| crystal | case | theory | remark | result |
|---|---|---|---|---|
| the reaction CH3OH* → CH3* + OH* on Rh(111) | - | RPBE//rev-vdW-DF2 | - | activation barrier relative to the adsorbed reactant 1.99 eV; transition-state level on the energy profile, with the gas-phase reactant as zero 1.96 eV |
| the reaction Co(NO)* → Co* + NO* on Co/Si-terminated CoSi(100) precovered with 15.4 Si per nm² | 1.17 nm² cell | optB88-vdW//rev-vdW-DF2 | the same calculation in rev-vdW-DF2 missed its lab check on clean surfaces' barriers; the surface itself rearranges; the program warned about an electronic state; the layer rearranges into a higher form than its reference, and a lower one may exist | activation barrier relative to the adsorbed reactant 0.87 eV; transition-state destabilisation relative to the clean surface, both energies referenced to the gas (positive = less stable) -0.97 eV |
| CCHCH2CHCCH2CH2CHO* → CCHCH2CCCH2CH2CHO* + H* on Ru(0001) | - | rev-vdW-DF2 | this method missed its lab check | activation barrier relative to the adsorbed reactant 0.12 eV |
| reaction Mo(CH2CHCH2)Cp(CO)* → Mo(CH2CHCH2)(CO)* + (Cp)* on Mo(110) | - | RPBE//rev-vdW-DF2 | DFT didn't follow the whole path | activation barrier relative to the adsorbed reactant 1.14 eV |
| dissociation of adsorbed HI into adsorbed H and I on the Ru/Si-terminated (110) surface of CsCl-type RuSi | - | RPBE//rev-vdW-DF2 | the saddle is mainly another motion than the bond's breaking | activation barrier relative to the adsorbed reactant 0.06 eV; transition-state level on the energy profile, with the gas-phase reactant as zero 0.04 eV |
| the reaction CH3NH* → CH3N* + H* on Al/Sc-terminated Al3Sc(111) | - | rev-vdW-DF2 | this method missed its lab check | activation barrier relative to the adsorbed reactant 0.79 eV |
| the reaction W(CH3)* → W* + CH3* on Si-terminated tetragonal WSi2(112) | - | rev-vdW-DF2 | this method missed its lab check; the saddle has no imaginary mode on a rigid slab; an earlier saddle may be higher | activation barrier relative to the adsorbed reactant 0.36 eV |
| SiFI3(a) → SiFI2(a) + I(a) on the Si-terminated (112) face of the tetragonal polymorph of MoSi2 | - | rev-vdW-DF2 | this method missed its lab check; an adsorbate has partly split | activation barrier relative to the adsorbed reactant 0.02 eV |
| CH3C(C)(CH2)NH2* dissociation into CH3C(CH2)NH2* and C* on Co(0001) | - | RPBE//rev-vdW-DF2 | - | activation barrier relative to the adsorbed reactant 0.76 eV |
| CH3NC* → CH3* + CN* on the Mo/N-terminated β-Mo2N(001) surface | - | rev-vdW-DF2 | this method missed its lab check | activation barrier relative to the adsorbed reactant 1.33 eV |
| AlCl2* → AlCl* + Cl* on Ir(111) | - | rev-vdW-DF2 | this method missed its lab check | activation barrier relative to the adsorbed reactant 0.36 eV |
| SiFN(CH3)2_ads → SiN(CH3)2_ads + F_ads on silicon-terminated TiSi2(111) with the C54 structure | - | rev-vdW-DF2 | this method missed its lab check | activation barrier relative to the adsorbed reactant 0.82 eV |
| *CH3CH2CH2 → *CH3CHCH2 + *H on RuAl(100) (Al-terminated) | - | rev-vdW-DF2 | this method missed its lab check | activation barrier relative to the adsorbed reactant 1.04 eV |
| the reaction WO2Cl* → WO2* + Cl* on W(110) | - | RPBE//rev-vdW-DF2 | - | activation barrier relative to the adsorbed reactant 0.66 eV |
| the reaction CHCCHCC* → CCCHCC* + H* on Al/Co-terminated CoAl(110) | - | optB88-vdW//rev-vdW-DF2 | the same calculation in rev-vdW-DF2 missed its lab check | activation barrier relative to the adsorbed reactant 1.06 eV |
| the reaction IrCl(CO)3* → Ir(CO)3* + Cl* on Si-terminated IrSi(011) (axes b < a < c) | - | RPBE//rev-vdW-DF2 | it probably has a faster way to split | activation barrier relative to the adsorbed reactant 0.55 eV; transition-state level on the energy profile, with the gas-phase reactant as zero -1.03 eV |
| CH3CH2CH2* → CH3CHCH2* + H* on Ni(111) | - | r2SCAN+rVV10//rev-vdW-DF2 | the same calculation in rev-vdW-DF2 missed its lab check | activation barrier relative to the adsorbed reactant 0.19 eV |
| ZnCl2* → ZnCl* + Cl* on Cu(111) | - | optB88-vdW//rev-vdW-DF2 | the same calculation in rev-vdW-DF2 missed its lab check; the saddle is mainly another motion than the bond's breaking | activation barrier relative to the adsorbed reactant 0.05 eV; transition-state level on the energy profile, with the gas-phase reactant as zero -1.29 eV |
| the reaction CH3OH* → CH3* + OH* on Al-terminated γ-TiAl(110) | - | optB88-vdW//rev-vdW-DF2 | the same calculation in rev-vdW-DF2 missed its lab check; the program warned about an electronic state | activation barrier relative to the adsorbed reactant 1.02 eV; transition-state level on the energy profile, with the gas-phase reactant as zero 0.28 eV |
| surface reaction SiClF2_ads → SiF2_ads + Cl_ads on NiSi(111), Ni/Si termination | - | rev-vdW-DF2 | this method missed its lab check | activation barrier relative to the adsorbed reactant 0.25 eV |
| surface reaction CH3_ads → CH2_ads + H_ads on RhAl(110), Al/Rh termination | - | RPBE//rev-vdW-DF2 | - | activation barrier relative to the adsorbed reactant 0.70 eV |
| the reaction SiIOCH(CH2N(CH3)2)(CH3)* → dmap* + SiI* on Si-terminated NiSi2(111) | dmap: 1-dimethylamino-2-propoxide | optB88-vdW//rev-vdW-DF2 | the same calculation in rev-vdW-DF2 missed its lab check | activation barrier relative to the adsorbed reactant 0.27 eV |
| elementary step Al(N(CH3)2)(CH3)2* → N(CH3)2* + Al(CH3)2* on Al3Ti(110) with Al termination | - | RPBE//rev-vdW-DF2 | only an estimate, as no saddle converged; further bonds break past the saddle | activation barrier relative to the adsorbed reactant 0.62 eV; transition-state level on the energy profile, with the gas-phase reactant as zero 0.16 eV |
| *MoI4 → *MoI3 + *I on Mo3Si(110) (Si-terminated) | - | rev-vdW-DF2 | this method missed its lab check; it probably has a faster way to split | activation barrier relative to the adsorbed reactant 0.27 eV; transition-state level on the energy profile, with the gas-phase reactant as zero -3.78 eV |